{"formula": "LiFe3C", "sg": "Pm-3m", "xc": "DFT-PBEsol", "magnetic moment per atom [μB per atom]": 1.00}